monolayer of MoS2, one impact of a neutral 75 eV Ar atom, incident along the normal, aimed at a point 0.1 Å from the middle of the widest gap between the top atoms, on a line that passes 1.73 Å from S at the top and 1.87 Å from S at the top, slab at 0 K by r2SCAN molecular dynamics (remark: one trajectory, not a mean) → closest approach of the projectile to any Mo atom 1.86 Å, closest approach of the projectile to any S atom 1.84 Å, greatest recoil energy of any of the slab's S atoms 2.51 eV, greatest recoil energy of any of the slab's Mo atoms 1.49 eV